Simulation summary

1. interstitial O atom in the vicinity of the a-HfO2/a-InGaZnO4 interface, 1.8 Å into the amorphous HfO2 from interface 1, bonded to 3 Hf at charge +2, bonded to 1 Ga + 2 Hf + 1 In at charge -2: hybrid DFT (HSE06) (remark: one site in one model; one charge is only metastable; the defect moves or rebonds away from this site; this method missed its lab check) (0/-1) charge transition level above the VBM of amorphous InGaZnO4 2.95 eV, (0/-1) charge transition level below the CBM of amorphous InGaZnO4 -0.33 eV, (0/-1) charge transition level above the VBM of amorphous HfO2 2.64 eV, (0/-1) charge transition level below the CBM of amorphous HfO2 2.91 eV
2. O-vacancy center (2 adjacent O exchanged for 2 N) near the interface in model 2 of the all-amorphous SiO2-on-InGaZnO4 heterostructure, d_int = 0.4 Å (in a-SiO2, from interface #1): HISS (remark: one site in one model; a nearby site is lower; a lower state of another sort isn't counted; includes a wider rearrangement of the stack; the same calculation in HSE06 missed its lab check) (+1/0) charge transition level above the VBM of amorphous InGaZnO4 1.65 eV